Simulation summary

(111) surface of silicon with one H atop every top-layer Si atom, etch step (*Si)GeH3 + HF(g) → *SiH + GeH3F(g) (HF breaking the last Ge-Si back bond), in-plane supercell area: 1.15 nm2 by transition-state theory on r²SCAN+rVV10 (remark: this method missed its lab check on barriers) → log10 of the rate of crossing the barrier in s⁻¹ (from the gas at 1 Torr, per free site, 25 °C) -24.4, log10 of the rate of crossing the barrier in s⁻¹ (from the gas at 1 Torr, per free site, 250 °C) -12.7, log10 of the rate of crossing the barrier in s⁻¹ (from the gas at 1 Torr, per free site, 600 °C) -6.3, log10 of the rate constant of crossing the barrier in s⁻¹ (from the adsorbed state, 25 °C) -17.9
hydroxylated α-cristobalite SiO2(101) with 4.9 single silanols per nm², reaction O-H* + SiCl4 → O-SiCl3* + HCl (first ligand exchange), 1.63 nm² simulation cell by transition-state theory on r²SCAN+rVV10 (remark: this method missed its lab check on barriers) → log10 of the rate of crossing the barrier in s⁻¹ (from the gas at 1 Torr, per free site, 100 °C) -6.0, log10 of the rate of crossing the barrier in s⁻¹ (from the gas at 1 Torr, per free site, 200 °C) -4.6, log10 of the rate of crossing the barrier in s⁻¹ (from the gas at 1 Torr, per free site, 300 °C) -3.7, log10 of the rate of crossing the barrier in s⁻¹ (from the gas at 1 Torr, per free site, 400 °C) -3.0, log10 of the rate constant of crossing the barrier in s⁻¹ (from the adsorbed state, 100 °C) 0.0, log10 of the rate constant of crossing the barrier in s⁻¹ (from the adsorbed state, 200 °C) 2.4